Calculated properties

According to r2SCAN meta-GGA, the recoil ejection of SiCl from the surface of Cl-terminated Si(100)-(2×1) (one Cl per dimer atom) (kick 25° from the outward normal at a random open azimuth to the group SiCl as a whole, which has 3 Si-Si bonds to the surface and whose Si lies 1.94 Å below the highest atom, 1.18 nm² cell at 0 K) (remark: Bader's method divides the host's own bonds unreliably) has a q(Si) of the kicked atom (Bader partitioning, before recoil) of 0.67 e and an avg. Bader charge (bonded Si neighbors, pre-kick) of 0.28 e.